Task: estimate the PBE0-D3(BJ) result for gaseous HfF4(thf) (thf: tetrahydrofuran).
Answer: Hf-F distance (centre to ligand) 1.912 Å, Hf-O distance (centre to ligand) 2.298 Å, intrinsic atomic orbital charge on the central Hf 1.91 e and Bader charge on the central Hf 2.83 e